First-principles data

| Formula | Symmetry | Case | Functional | Remark | E$_{surf}$ [J/m2] |
|---|---|---|---|---|---|
| orthorhombic BaSi(100) slab | #63 | 7.6 Å thick film | PBE+D3 | doubtful: it includes the strain energy of another functional's geometry | 0.92 |